DFT results

Compound  Symmetry  System  Theory  Remark  Result
Cl3INV  P-1, no. 2  -  r²SCAN+D3(BJ)  -  volume 26.0 Å³/atom
Zn3LaAl8  P3m1  on the lattice of Mg3LaAl8  HISS  -  density of states within about 0.4 eV of the Fermi level 0.374 states/eV per atom
ordered Ga0.5Al0.5As0.5Sb0.5  P3m1, no. 156  -  r2SCAN  -  calculated band gap 0.69 eV
YAgGe2S4  P2/m  -  r2SCAN  doubtful  mean electron effective mass 0.66 m_e
Zr2Al  I4/mcm  -  LDA  -  volume 19.7 Å³/atom
C5CuFeN6O  I4mm, no. 107  -2.4% (001) biaxial strain  PBEsol+U  -  calculated band gap 2.43 eV
sodium lithium hafnium fluoride (NaLiHfF6)  P312, no. 149  -  PBEsol  without LO-TO splitting  highest zone-center phonon frequency 578 cm-1
intermetallic Pd7Ni  Fm-3m, no. 225  -  MACE-MPA-0 (machine-learned potential)  -  formation energy 0.02 eV/atom